Simulation summary

At the GGA-PBE level, TlCu₂O₄ (thallium copper oxide) in I4₁/a shows a max. atomic moment of 0.15 μ_B, a μ_0M of 0.00 T, an unsigned degree of spin polarisation at E_F of 0.0 % and an E(lowest non-FM order) − E(FM) of -2 meV per magnetic atom. At the r²SCAN level, Na₂Bi₂MnTe₅ (sodium bismuth manganese telluride) in P2/m shows a max. atomic moment of 4.18 μ_B, a μ_0M of 0.00 T and an E(lowest non-FM order) − E(FM) of -174 meV per magnetic atom. At the r²SCAN level, K₂Sr₂Mo₃O₁₂ (potassium strontium molybdenum oxide) in P1 (spin-unpolarized) shows a D_calc of 3.40 g/cm^3 and a cohesive energy of 5.49 eV/atom. At the r2SCAN+U level, MgNiFeO₄ (magnesium nickel iron oxide) in C2/m shows a volume per atom of 10.4 A^3/atom. At the GGA-PBE level, Mg2Ir5SiB2 in P4/mbm shows an enthalpy of formation of -0.58 eV/atom. At the r²SCAN level, F6 O4 P2 Te1 in Fdd2 shows an enthalpy of formation of -2.34 eV/atom. According to r2SCAN+U+rVV10, Na₃Mn₂AuO₆ (sodium manganese gold oxide) in C2/m has a volume per atom of 11.6 A^3/atom. According to r²SCAN, Na₃Mn₂S₄ (sodium manganese sulfide) in C2/c has a net magnetic moment μ of 0.00 Bohr magnetons per atom.